First-principles data

* an O vacancy with added N near the interface of amorphous Al2O3 on amorphous InGaZnO4, 1.4 Å into the amorphous Al2O3 from interface 2: HISS (remark: one site in one model; a nearby site is lower; a lower state of another sort isn't counted; a lower structure may be missing; the passivant doesn't stay bonded at the defect; includes a wider rearrangement of the stack; an unsure charge correction; not checked against measurements) passivation reaction energy (negative if exothermic) exchanging atoms with N2 molecules (Fermi level at mid-gap of amorphous InGaZnO4) 1.59 eV, passivation reaction energy (negative if exothermic) from NH3, releasing 3/2 H2 (Fermi level at mid-gap of amorphous InGaZnO4) 2.82 eV
* near-interface V_O–N defect in the Al2O3/GaN(0001) stack, 0.8 Å from the Ga-face GaN (0001) interface (interface 1) into the amorphous Al2O3: HSE06 hybrid DFT (remark: one site in one model; a lower structure may be missing; not checked against measurements) passivation reaction energy (negative if exothermic) exchanging atoms with N2 molecules (Fermi level at mid-gap of GaN) 0.42 eV, passivation reaction energy (negative if exothermic) from NH3, releasing 3/2 H2 (Fermi level at mid-gap of GaN) 1.54 eV